Sc$_7$As$_2$Te$_2$ (space group Imm2, orthorhombic), neutral arsenic vacancy defect, 33-atom host supercell, chemical potentials taken from the elemental phases by BEEF-vdW (remark: doubtful: it includes the strain energy of another functional's geometry) => formation enthalpy 3.7 eV
Ga$_2$AlPSb$_2$ (space group I-4m2, tetragonal) by r²SCAN => lattice parameter along the a axis 4.181 angstrom, lattice constant c 17.83 angstrom
V$_4$Mo$_5$ (space group C2/m, monoclinic), (110) surface plane, 14.9 Å thick layer by r²SCAN => computed energy gap 0.0 eV
TaNi5 (space group P-1) by GGA-PBEsol => DOS near E$_F$ (about ±0.4 eV) 0.921 states/eV per atom